Computed values

The reaction SiH2Cl2(g) → SiH2Cl* + Cl* (dissociative adsorption) at two bonded surface atoms (bare Ge and bare Ge) on H-terminated Si(110) except at the reaction site (1.25 nm² supercell) was studied in transition-state theory on r2SCAN+rVV10 (remark: this method missed its lab check on barriers), where its log10 of the rate coefficient in s⁻¹ for crossing the barrier out of the adsorbed state at 800 °C equals 9.9 and its log10 of the rate coefficient in s⁻¹ for crossing the barrier out of the adsorbed state at 1000 °C equals 10.2.
The etch step (*Si)GeHCl2 → *SiH + GeCl2(g) (GeCl2 leaving) on Si(111), with one H on each top Si atom (1.15 nm² cell) was studied in transition-state theory on HSE06-D3(BJ)//r2SCAN+rVV10 with a ωB97M-V cluster correction (remark: r2SCAN+rVV10 missed its lab check on barriers), where its log₁₀ k at 25 °C (barrier crossing, k in s⁻¹) equals -15.5, its log₁₀ k at 250 °C (barrier crossing, k in s⁻¹) equals -3.4 and its log₁₀ k at 600 °C (barrier crossing, k in s⁻¹) equals 3.1.
Within transition-state theory on r2SCAN+rVV10, the reaction O-SiPh(OMe)2* + H2O → O-SiPh(OH)(OMe)* + MeOH (co-reactant's ligand exchange; following O-H* + SiPh(OMe)3 → O-SiPh(OMe)2* + MeOH; the grafted Si is bonded to one O of the surface) on hydroxylated (101) surface of α-cristobalite SiO2, 4.9 OH nm⁻², all single silanols (1.63 nm² supercell) (remark: this method missed its lab check on barriers; a higher saddle may lie on the way) is found to have a log10 of the rate coefficient in s⁻¹ for crossing the barrier out of the adsorbed state at 300 °C of 1.3 and a log10 of the rate coefficient in s⁻¹ for crossing the barrier out of the adsorbed state at 400 °C of 2.7.